Calculated properties

We ran r²SCAN+rVV10 on the reaction GeH4(g) → GeH3* + H* (dissociative adsorption; GeH3 goes to the Ga atom and H to the As atom) at two bonded surface atoms (bare Ga and bare As) on clean GaAs (110) (surface cell area 1.35 nm²) and found that its length of the newly formed Ge-Ga bond in the product is 2.43 Å and its length of the newly formed H-As bond in the product is 1.56 Å. We ran DFT (LDA) on CuScP2Se6 monolayer, CuInP2S6 structure type (upward-pointing dipole, relaxed from a polar starting structure) (remark: not checked against measurements; it has no polar well) and found that its unit-cell parameter is 6.225 Å, its vertical centre-to-centre distance between the highest and lowest atoms is 3.34 Å and its change in electrostatic potential from the vacuum below to the vacuum above is -0.003 V. When boron at the beryllium position complexed with boron at the beryllium position in alpha-BeO (charge -1, C1 symmetry, local vibrational mode: the only one, shared by the defect's B and B) is calculated with DFT (r2SCAN), the fraction of the mode's kinetic energy on the defect B atom that is farther from its nearest O is 0.47, the proportion of the vibrational mode's kinetic energy carried by the defect B with the smaller separation from its closest O is 0.42, the mode kinetic energy fraction on O at 1.52 Å from the defect B atom (higher value of 2 such neighbors) is 0.03, the mode kinetic energy fraction on O at 1.52 Å from the defect B atom (lower value of 2 such neighbors) is 0.03 and the inclination of the vibrational motion to the crystallographic c direction for the defect boron whose closest oxygen is farther away is 76 °. When a Ga atom (bonded to 5 O; 2.99 Å from the defect) at an O vacancy (charge +2; the missing O was bonded to 2 In and 1 Zn; nearest metals In at 2.3 Å, In at 2.5 Å, Zn at 2.8 Å, Ga at 2.9 Å and Ga at 3.0 Å) in amorphous multicomponent oxide with In, Ga and Zn cations in a mole ratio of 2:1:3 is calculated with DFT (r2SCAN) (remark: such values missed their lab check; a learned potential made the glass), the ⁷¹Ga NMR quadrupolar coupling parameter C_Q is -13.8 MHz and the electric-field-gradient (EFG) asymmetry η is 0.17. When Pt migration by the vacancy mechanism in TiTaN2 (I41/amd) (an ordered alloy, on N's site, paired with a vacancy of N) is calculated with RPBE on r²SCAN geometries (remark: the same calculation in r2SCAN missed its lab check), the activation energy for diffusion with a frozen-in vacancy concentration is 2.12 eV. We ran DFT (r2SCAN) on the recoil ejection of O from the surface of bare bixbyite Y2O3(111) (kicked atom O, the highest in the slab, with 3 O-Y bonds to the surface, launched at 25° to the outward surface normal, azimuth random among open directions, cell area 1.94 nm², 0 K) and found that its mean oxygen-yttrium bond length to the surface before the kick is 2.20 Å, its pre-kick Bader charge of the kicked O is -1.43 e and its average Bader charge on the bonded Y neighbours prior to recoil is 2.18 e. We ran r²SCAN on HSE06 geometries on a gallium substitutional complexed with chromium in an interstitial position in diamond cubic Si (Fd-3m) (charge +1, spin 2, about Cs symmetry, nucleus: Si with 4 Si at 2.33 to 2.41 Å and 1 Cr at 2.54 Å, 2.54 Å from the atom with the most spin) and found that its spin-up minus spin-down electron count in the atom's Voronoi cell is 0.068 electrons. We ran rev-vdW-DF2//r²SCAN+rVV10 on the reaction H(g) → H(surface) on H/Si0.5Ge0.5(100)-p(2×2) (buckled dimers) at 4.9 H nm⁻², from the clean surface (surface unit cell of 1.23 nm²) (remark: r2SCAN+rVV10 missed its lab check on metals; one random arrangement of the alloy) and found that its average reaction energy from zero to this coverage is -3.08 eV. We ran r²SCAN+rVV10 on a Pca2_1 Hf0.5Zr0.5O2(111) ferroelectric capacitor with Pt(111) electrodes under short-circuit boundary conditions (6 cation planes thick, ordered alloy, fcc Pt strained to fit the film, abrupt single-domain model, polarization counted from cubic fluorite, with Nb in place of all the outermost cations and 1/2 O added for each outermost cation at its top interface, polarized away from the top interface, planes counted from the interface that the polarization points away from) (remark: not checked against measurements; an electrode reconstructed) and found that its mean QTAIM charge of the cations in cation plane 1 is 2.78 e, its mean QTAIM charge of the cations in cation plane 2 is 2.67 e, its mean QTAIM charge of the cations in cation plane 3 is 2.67 e, its mean QTAIM charge of the cations in cation plane 4 is 2.67 e, its mean QTAIM charge of the cations in cation plane 5 is 2.67 e and its mean QTAIM charge of the cations in cation plane 6 is 2.58 e. We ran hybrid DFT (HSE06) on Be on Ga's site next to Be on Ga's site in wurtzite GaN (P63mc) (charge -1, spin 1/2, about Cs symmetry, nucleus: N with 1 Be at 1.83 Å and 3 Ga at 1.93 Å, 2.76 Å from the atom with the most spin) and found that its l = 1 component of the spin population in the atom's PAW sphere is 0.042 electrons. When Mg ad-cluster of 6 atoms on Pt(111) (before reaction with the surface) is calculated with r²SCAN+rVV10 (remark: this method missed its lab check; a larger cell may hold a lower, longer shape; the program warned about an electronic state), the heaped or upright form energy, taken relative to the flat-lying form is 1.69 eV. When the reaction Ti(CH3)Cp2* → Ti(CH3)(Cp)* + (Cp)* on Si/Ti-terminated C54-TiSi2(131) (axes a < b < c) is calculated with harmonic transition-state theory on RPBE//rev-vdW-DF2 (remark: an adsorbate's ring lies on the surface, and has nearly left its metal), the base-10 logarithm of the forward reaction rate constant in s⁻¹ at 200 °C is 12.0, the base-10 logarithm of the forward reaction rate constant in s⁻¹ at 300 °C is 12.2 and the base-10 logarithm of the forward reaction rate constant in s⁻¹ at 400 °C is 12.3. When the gas-phase ligand exchange HfH3I + AlH3 → HfH4 + AlH2I is calculated with ωB97X-D3(BJ), the d(Hf-I) for the reacting bond of reactant 1 is 2.66 Å, the first-reactant Mayer bond order for the Hf–I bond that undergoes reaction is 1.17, the net charge on the Hf atom in reactant 1 by Hirshfeld partitioning is 0.66 e, the Al–H bond length (reacting bond, second reactant) is 1.59 Å, the Mayer bond order in reactant 2 of the Al–H bond involved in the reaction is 0.95 and the aluminum partial charge in reactant 2 (Hirshfeld scheme) is 0.49 e. When carbon at the silicon position complexed with germanium at the silicon position in β-Si3N4 (M_tot = 0 μ_B at q = -2, M_tot = 1 μ_B at q = -3, metastable state at q = -2) is calculated with HISS (remark: one charge is never the lowest (negative U); one vibration describes it poorly; from an extrapolated curve; such values missed their lab check), the Huang–Rhys factor in charge state -3, starting from the geometry of charge state -2 is 62. When oxygen vacancy in amorphous indium–silicon oxide (In:Si atomic ratio 14:1) is calculated with DFT (r2SCAN) (remark: a learned potential made the glass; not checked against measurements; the RPA puts such levels lower in energy; leaves out sites that trap nothing; some of its traps are shallow in r2SCAN, and may ionise in a larger cell), the standard deviation of the (+2/0) charge transition level over sites is 0.46 eV, the spread (1σ) of the +2/0 defect transition level over sites, once any downhill hop has occurred in each charge state is 0.31 eV and the standard deviation over sites of the +2/0 transition level, both charges at one site is 0.32 eV. When In on Hf's site in HfO2 (Pca21) (charge +1, spin 1, about C1 symmetry, nucleus: Hf with 7 O at 2.03 to 2.18 Å, 3.16 Å from the atom with the most spin) is calculated with DD-PBE0 on HSE06 geometries (remark: a lower, rearranged state exists; the electron may be partly the host's own), the spin-up minus spin-down electron count in the atom's Voronoi cell is -0.022 electrons. When perovskite NaTaO3 ((111) film at +2% biaxial strain, space group P21/c, pseudocubic axes a ≤ b ≤ c, single domain at 0 K and fixed strain) is calculated with DFT (LDA) (remark: the same calculation in r2SCAN+rVV10 missed its lab check; the soft mode is very sensitive to the pseudopotentials), the smallest eigenvalue of the static dielectric tensor is 125, the median eigenvalue of the static permittivity tensor ε_s is 192 and the largest principal static dielectric constant is 238. When Tc on Sn's site in rutile SnO2 (P42/mnm) (charge +1, spin 1, about C2h symmetry, nucleus: Sn with 6 O at 2.05 to 2.13 Å, 3.74 Å from the atom with the most spin, mean of 2 alike) is calculated with DD-PBE0 on HSE06 geometries (remark: the isotropic part lacks core polarization), the isotropic ¹¹⁹Sn hyperfine coupling constant A_iso is -42.7 MHz and the axial component b of the tin-119 hyperfine tensor (A∥ = A_iso + 2b) is -2.60 MHz. We ran RPBE//rev-vdW-DF2 on the reaction Ni(iPr-amd)2* → Ni(iPr-amd)* + iPr-amd* on Al/Ni-terminated NiAl(110) precovered with 2.4 CH3 per nm² (1.64 nm² cell, iPr-amd: N,N'-diisopropylacetamidinate) (remark: only an estimate, as no saddle converged; the reactant is unbound in this method, so this means little) and found that its E_a from the adsorbed reactant is 0.76 eV. When one CO2 molecule in BSG (Si30B8O72, B:Si = 4:15) (site of lowest insertion energy in one supercell, nearest atom of the unperturbed glass 2.8 Å from its center, tightest contact C–O 2.84 Å) is calculated with PBE0-D3(BJ) on r²SCAN+rVV10 geometries (remark: not checked against measurements; the glass is a bond-switching model), the gas insertion energy E_ins (w.r.t. the free gas, negative for binding) is -0.45 eV. When an O atom (bonded to 2 Ga and 1 Zn at 1.84 to 1.96 Å) in amorphous multicomponent oxide with In, Ga and Zn cations in a mole ratio of 1:4:1 (melt-quench model no. 3, without defects) is calculated with HSE06 on r²SCAN geometries (remark: such values missed their lab check; a learned potential made the glass), the C_Q (e²qQ/h) of ¹⁷O is 5.65 MHz. When Mg,Ta-codoped polar orthorhombic ZrO2 (Pca2₁) with 6.25% Mg and 12.5% Ta on the cation sites (fully relaxed Zr26Ta4Mg2O64 supercell, one special quasi-random structure) is calculated with DFT (r2SCAN) (remark: not checked against measurements), the orientationally averaged ε_∞ is 5.02. When the reaction of H3PO4 with Ge(OH)3–OGe(OH)3 (model compound for GeO2) that cleaves the Ge–O linkage in aqueous solution (etchant 1 mol dm⁻³, 1 additional explicit solvent water, associative mechanism) is calculated with PBE0-D3(BJ)/SMD//B3LYP-D4 (remark: this method missed its lab check), the ΔG of the reactant complex vs. separated reactants (25 °C) is -15.9 kJ mol⁻¹, the Gibbs free energy of the first transition state (Ge-O bond formation and H transfer) relative to the separated reactants at 25 °C is 12.5 kJ mol⁻¹, the Gibbs energy change from the separated reactants to the first intermediate (adduct) at 25 °C is 12.0 kJ mol⁻¹, the Gibbs free energy of the second intermediate (adduct) relative to the separated reactants at 25 °C is 8.2 kJ mol⁻¹, the G_rel of the 3rd TS (2 H transfers, T = 25 °C, separated reactants as reference) is 30.4 kJ mol⁻¹ and the relative free energy ΔG of the adduct INT3 at 25 °C with the separated reactants as reference is 22.0 kJ mol⁻¹. We ran DFT (r2SCAN) on a Zn atom (bonded to 4 O at 1.88 to 2.01 Å) in a-Ga-Zn-O (cation ratio Ga:Zn = 2:1) (melt-quench model no. 7, without defects) (remark: such values missed their lab check; a learned potential made the glass) and found that its electric quadrupole interaction constant C_Q(⁶⁷Zn) is -27.1 MHz and its electric-field-gradient (EFG) asymmetry η is 0.60.